crystal  symmetry  functional  result
rhombohedral Bi3InS6  R3m, no. 160  r²SCAN+rVV10  hole mass (in the ab plane) 1.1 m_e; hole mass (along c) 0.96 m_e
Ba12GaSi3S20  Pm  r²SCAN+rVV10  nearest neighbours (Si–S) 2.10 Å; nearest neighbours (Ga–S) 2.22 Å; nearest neighbours (Ba–S) 2.99 Å; nearest neighbours (S–S) 3.11 Å